DFT results

MnHf$_{3}$Se$_{7}$ (P$\bar{3}$) was studied in r2SCAN+rVV10, where its heat of formation equals -1.42 eV atom⁻¹.